Calculations on Ge2LaNiSn [I4mm, no. 107] with PET-OMat-S (machine-learned potential) yield a lowest q = 0 optical phonon frequency ν_opt (minus sign if imaginary) of 73.88 cm-1.
With PBEsol, we obtain for BaLa2HfO6 [R3] a mass density of 6.932 g/cm3, a ⟨d_NN⟩ of 2.203 Å, a lattice parameter a of 6.063 Å, a c-axis lattice parameter of 15.56 Å and an average Ba-site bond length (6 nearest neighbors) of 2.695 Å.
With r2SCAN, we obtain for sodium zinc arsenate (NaZnAsO4) [I-4, no. 82] (+2% strain applied along the [100] axis) a c-axis lattice parameter of 7.502 Å, a mass density of 3.808 g/cm3, a ⟨d_NN⟩ of 1.829 Å and a mean ε_trans of -1.185 %.
Calculations on CdSeTeZn [P3m1, no. 156] (-4.5% equibiaxial strain in (0001)) with PBEsol yield a lowest q = 0 optical phonon frequency ν_opt (minus sign if imaginary) of 20.21 cm-1.